Simulation summary

| Compound | Space group | Case | Functional | Remark | Result | observed |
|---|---|---|---|---|---|---|
| Ga8TeSe7 | P3m1 | +0.5% uniaxial strain along [11-20] | HSE06@PBE | - | calculated minimum direct band gap 1.161 eV | - |
| orthorhombic tridymite (SiO₂) | C222₁ | +1.5% biaxial strain in the (001) plane | HSE06@PBE | - | calculated band gap 7.36 eV | unstrained SiO2 (phase not stated): band gap = 9.0 eV (300 K) |
| Cd₄PbS₄Se | I4̄m2 | -3% biaxial strain in the (100) plane | DFT-LDA | - | lattice constant c 29.33 Å; density 5.566 g/cc; mean nearest-neighbour (NN) spacing 2.525 Å; smallest first-neighbour distance of sulfur 2.482 Å; d_max from S to its first coordination shell 2.765 Å; ε⊥ (normal to the (100) plane) 3.604 % | - |
| B₄N₃P | P6̄m2 | - | PBE+D3(BJ) | - | lowest optical phonon frequency at Γ (imaginary shown as negative) -481.8 cm^-1 | - |
| FeCrB₄ | P6̄m2 | +2% uniaxial strain along [1-100] | PW91 | - | calculated band gap 0.00 eV | - |
| GaAlP₂ | P4̄m2 | -1% biaxial strain in the (001) plane | GGA-PBEsol | - | directionally averaged hole effective mass (harmonic mean) 0.286 m₀; strain energy 1.807 meV/atom; mean in-plane stress (negative in compression) -1.378 GPa | - |
| TiSi₂ | Fm3̄m | - | GGA-PBE | - | magnetization M 0.14 Bohr magnetons per atom | - |
| half-Heusler FeTaSb | F4̄3m | +0.5% biaxial strain in the (001) plane | PET-OMat-S (machine-learned potential) | - | strain energy 0.944 meV/atom; mean in-plane stress (negative in compression) 1.755 GPa | - |
| SiGe | Pmma | - | GGA-PBEsol | - | lattice constant a 3.927 Å; lattice parameter b 3.936 Å; lattice constant c 5.548 Å; density 3.900 g/cc; mean nearest-neighbour (NN) spacing 2.388 Å; smallest first-neighbour distance of germanium 2.407 Å | - |
| wurtzite SnC | P63mc | +0.75% biaxial strain in the (0001) plane | GGA-PBEsol | - | average electron effective mass 0.09 m₀ | - |
| Ga₂NSb | P3m1 | - | PBE+D3 | - | average volume per atom 19.3 Å^3/atom | - |
| Cu₃AgO₂ | Cmce | +2% biaxial strain in the (001) plane | r²SCAN | - | d_max from O to its first coordination shell 1.828 Å; ε⊥ (normal to the (001) plane) -3.890 % | - |
| GaP | R3̄m | +2.4% biaxial strain in the (0001) plane | GGA-PBEsol | - | lowest optical phonon frequency at Γ (imaginary shown as negative) 70.64 cm^-1 | - |
| SnGeSb₂Te₅ | R3m | - | rev-vdW-DF2 | - | enthalpy of formation -0.14 eV per atom | - |
| Al4MgZnO8 | F-43m | - | HSE06@PBE | - | calculated band gap 6.14 eV | - |
| cubic Y₂O₃ | Ia3̄ | - | mBJ | doubtful | directionally averaged hole effective mass (harmonic mean) 3.734 m₀ | - |
| Sn3Pb3Si2 | Pmm2 | at 2 GPa | GGA-PBEsol | - | d_max from Pb to its first coordination shell 2.917 Å; relative volume variation -4.152 % | - |
| Mg5S3Te2 | R3m | - | PET-OMat-S (machine-learned potential) | without LO-TO splitting | highest phonon wavenumber at q = 0 (without LO–TO splitting) 380 cm^-1 | - |
| double perovskite InAgCs₂F₆ | Fm3̄m | - | GGA-PBEsol | - | Hill-averaged Poisson ratio 0.368; polycrystalline longitudinal elastic wave velocity vl 3.453 km s⁻¹; transverse wave speed cT in a polycrystalline solid 1.578 km s⁻¹; Debye temperature from elastic constants 201.1 K | - |
| Sn₂MoS₆ | R3̄ | - | rev-vdW-DF2 | - | lattice constant a 6.397 Å; lattice constant c 16.50 Å; density 4.478 g/cc; mean nearest-neighbour (NN) spacing 2.467 Å; smallest first-neighbour distance of tin 2.623 Å; d_max from Sn to its first coordination shell 2.624 Å | - |
| Nb₂AsP | Cc | - | SCAN | doubtful: it includes the strain energy of another functional's geometry | enthalpy of formation -0.91 eV per atom | - |
| TiZrSiGe | Pmmm | - | PET-OMat-S (machine-learned potential) | without LO-TO splitting | highest phonon wavenumber at q = 0 (without LO–TO splitting) 361 cm^-1 | - |
| Ta2AsP | P-6m2 | +2% uniaxial strain along [11-20] | GGA-PBEsol | - | lowest optical phonon frequency at Γ (imaginary shown as negative) 152.8 cm^-1 | - |
| WVSi₄ | C2/m | +2% biaxial strain in the (001) plane | GGA-PBE | - | d_max from V to its first coordination shell 2.674 Å; ε⊥ (normal to the (001) plane) -1.190 % | - |